Computed values

GGA-PBEsol predicts that Ga2Al5As7 in C2 (-3% biaxial strain in the (100) plane) has a hole conductivity effective mass (directional harmonic mean) of 0.201 m_0, a total energy per atom referenced to zero strain of 16.60 meV/atom and a mean in-plane stress (negative in compression) of -3.915 GPa. r²SCAN gives a sheet of Bi2S3 a hole conductivity effective mass (directional harmonic mean) of 1.002 m_0.